V3Si (#131), (001) biaxial strain, ε_∥ = +1.5%; DFT (r2SCAN) (remark: doubtful); DOS near E_F (about ±0.4 eV) 1.074 states/eV per atom
In2GaTe3 (Immm); DFT (LDA); DOS near E_F (about ±0.4 eV) 0.396 states/eV per atom
CuBiOTe (P4/nmm), neutral Te vacancy, 32-atom cell; DFT-PBEsol; DOS near E_F (about ±0.4 eV) 0.137 states/eV per atom
HfTi4S3Se7 (#156), P atom occupying a S lattice site (site 3 of 3), doped with 11.1% phosphorus; PBE+D3(BJ); DOS near E_F (about ±0.4 eV) 0.287 states/eV per atom
CsCl-type MgAu; WC; DOS near E_F (about ±0.4 eV) 0.277 states/eV per atom
Ni3InBi (P-6m2), neutral Bi vacancy, 30-atom cell; DFT (LDA); DOS near E_F (about ±0.4 eV) 0.908 states/eV per atom
Ta2GaC MAX phase (#194); WC; DOS near E_F (about ±0.4 eV) 0.345 states/eV per atom
WMoGe2Si2 (#38); optB88-vdW; DOS near E_F (about ±0.4 eV) 0.204 states/eV per atom
Zr8Nb4CN11 (#164); AM05; DOS near E_F (about ±0.4 eV) 0.356 states/eV per atom
HfTi3N4 (#166), neutral Hf vacancy, 32-atom supercell; vdW-DF-cx; DOS near E_F (about ±0.4 eV) 0.365 states/eV per atom
TaW2MoS8 (Pmm2), As substituting for S (next to 2 Ta and 1 W), 1 in 16; DFT (LDA); DOS near E_F (about ±0.4 eV) 0.277 states/eV per atom
Pt2SSe2Te (#156), Cl atom occupying a Te lattice site, doped with 25% chlorine; DFT (r2SCAN); DOS near E_F (about ±0.4 eV) 0.257 states/eV per atom